At the OFR2 level, TiNbCAs (space group No. 164) shows a density of states within about 0.4 eV of the Fermi level of 0.291 states/eV per atom.

At the DFT (PBEsol) level, Ti2CrIr (space group P4/mmm) shows an elastic constant C33 of 373.3 GPa, an elastic constant C44 of 91.48 GPa, a Poisson's ratio (Hill average) of 0.306, a longitudinal speed of sound in a polycrystal of 5.844 km/s, a transverse speed of sound in a polycrystal of 3.092 km/s and an elastic Debye temperature of 428.2 K.

At the r²SCAN+rVV10 level, zirconium-site scandium in ordered Zr$_{0.5}$Ti$_{0.5}$Te$_2$ (space group No. 10) (1 out of 4) shows a density of states within about 0.4 eV of the Fermi level of 0.295 states/eV per atom.

At the SevenNet-l3i5 (machine-learned potential) level, Ni$_3$Au$_2$CuSn$_6$(10$\bar{1}$0) surface (space group No. 162) (18.3 Å slab) shows a surface energy of 0.75 J/m2.

At the PET-OMat-S (machine-learned potential) level, YNiZn3 (space group P21/m) shows a bulk modulus of 79 GPa.

According to HSE06 hybrid DFT, oxygen-site arsenic (site 2 of 3) in alpha-ZnSO$_4$ (dopant: As, 6.25%) has a calculated gap between filled and empty levels of 2.140 eV, a net spin moment of the cell of 1 μB and a largest spin moment on one atom of 0.424 μB.

At the HSE06 hybrid DFT level, the (10-10) surface of Ni6Cu3Sn2Sb (space group P-3m1) (3.6 Å film) shows a density of states within about 0.2 eV of the Fermi level of 0.360 states/eV per atom.

According to r2SCAN meta-GGA, a neutral barium vacancy in Ba$_2$VN$_3$ (space group No. 63) (36 atoms per supercell) has a mean outward shift of the defect site's first shell of neighbours of 0.213 Å and a largest shift of a host atom of 0.891 Å.